With PBEsol+U, we obtain for YErPd2As2P2 (P4mm) (1:1 superlattice) a max. atomic spin moment ms of 2.976 μB.
Calculations on TiCrMo2C2N2 (P3m1) (1 + 1 superlattice) with HSE06 hybrid DFT yield a max. atomic spin moment ms of 0.640 μB.
Calculations on Sc6Ru4FeCo (P4/mmm) (1:1 superlattice) with PBEsol+SOC yield a max. atomic spin moment ms of 1.695 μB and a largest absolute orbital contribution to an atom's magnetic moment of 0.078 μB.
With GGA-PBEsol, we obtain for Eu2HFCl2 (P-4m2) (1:1 superlattice) a max. atomic spin moment ms of 6.656 μB.